Computed values

TiCuIn [P63/mmc] / HSE06 / elastic Debye temperature θD: 363.6 K
InGeO3 [P-31m] / rVV10 / elastic Debye temperature θD: 368.1 K
InPtRh2 [P4/mmm] / PBEsol / elastic Debye temperature θD: 328.4 K
Al4CuNiTa4 [Amm2] / PBEsol / elastic Debye temperature θD: 365.1 K
AlC4Hf2Ti [Pmmm] / PBEsol / elastic Debye temperature θD: 599.0 K
Hg2SSeTeZn [P2_1] / r²SCAN / elastic Debye temperature θD: 176.7 K
Ag2Sb [C2/c] / r²SCAN / elastic Debye temperature θD: 98.96 K
BaCaPd2O6 [Amm2] / PBEsol / elastic Debye temperature θD: 445.0 K
BaScZn4 [Pmmm] / HSE06 / elastic Debye temperature θD: 247.4 K
Cu2O5Sc2Se2Sr3 [I4/mmm] / PBEsol / elastic Debye temperature θD: 342.1 K
BaN2SrZn [I4mm] / PBEsol / elastic Debye temperature θD: 286.9 K
As2In3P [Imm2] / PET-OMAD-S (machine-learned potential) / elastic Debye temperature θD: 249.4 K
Zn2Hg2SeTe3 [Pmm2] / PET-OMat-S (machine-learned potential) / elastic Debye temperature θD: 171.5 K
Ge3SSnTe3 [Pm] / r²SCAN / elastic Debye temperature θD: 202.2 K
CaLa2Ru [R-3m] / PBEsol / elastic Debye temperature θD: 154.9 K
MgZnInSn [P3m1] / PBEsol / elastic Debye temperature θD: 181.7 K
Cu2GeHgSSeTe2 [Cm] / PBEsol / elastic Debye temperature θD: 212.0 K
Ba2Mg2OP2 [I4/mmm] / HSE06 / elastic Debye temperature θD: 333.1 K
Mg2OS3Zr [Cm] / MACE-MPA-0 (machine-learned potential) / elastic Debye temperature θD: 316.3 K
GeO8SnZn4 [C2/m] / rigid-ion Morse (force field) / elastic Debye temperature θD: 473.3 K
BaCl3ISr [R3m] / SevenNet-l3i5 (machine-learned potential) / elastic Debye temperature θD: 137.2 K
Hf2O8TiZr [Cmm2] / PBEsol / elastic Debye temperature θD: 551.9 K
C2MgO6Pb [R-3] / HISS / elastic Debye temperature θD: 410.4 K
AsGa2In2Sb3 [Pm] / PBEsol / elastic Debye temperature θD: 223.3 K
ClS2TlZr [P2_1/m] / PBEsol / elastic Debye temperature θD: 174.3 K
Al2B2InN5 [Imm2] / PBEsol / elastic Debye temperature θD: 834.1 K
Lu2SeSn [R-3m] / PBEsol / elastic Debye temperature θD: 187.1 K
AlAsGaSb [P3m1] / PBEsol / elastic Debye temperature θD: 301.7 K
KLu2NbO6 [C2/m] / PBEsol / elastic Debye temperature θD: 354.1 K
O3Ta2 [C2/c] / PBEsol / elastic Debye temperature θD: 454.4 K
BeO2Rb2 [I4/mmm] / BEEF-vdW / elastic Debye temperature θD: 209.2 K
MgZr2Ge [P4/mmm] / PBEsol / elastic Debye temperature θD: 344.0 K